## rhombohedral intermetallic Fe<sub>2</sub>Pt<sub>3</sub>Ni<sub>2</sub> (R3m)
EAM (force field) results
lowest optical phonon at the zone centre (negative if imaginary): 35.24 cm⁻¹